Mo (Im-3m), free-standing 0.45 nm thick (110) film, 2 atomic layers, 300 K, current along [001] by r²SCAN (remark: not checked against measurements) => Sharvin conductance per width G$_{Sh}$/W at a Fermi-level offset of -0.2 eV 10.9 G₀/nm, Sharvin conductance per width G$_{Sh}$/W at a Fermi-level offset of -0.1 eV 11.0 G₀/nm, Sharvin conductance per width G$_{Sh}$/W at a Fermi-level offset of +0.1 eV 10.8 G₀/nm, Sharvin conductance per width G$_{Sh}$/W at a Fermi-level offset of +0.2 eV 11.1 G₀/nm
pristine Ru(0001), surface Ru atom (bonded to 9 Ru, and to Si and I of the adsorbate; 0.1 Å above the adsorbate-free surface's top heavy atom) beside reacted SiI4 (split into Si (on Ru) and 4 × I (on Ru)), adsorbed at an areal density of 0.99/nm² by PBEsol ΔSCF on r2SCAN+rVV10 geometries (remark: its lab check passed, but had no case like this; other products may be lower) => Ru 3d5/2 core-level binding energy (CLBE, Fermi-level reference, aligned to one measured peak) 279.69 eV, Ru 3d5/2 relative binding energy (substrate line set to zero) -0.30 eV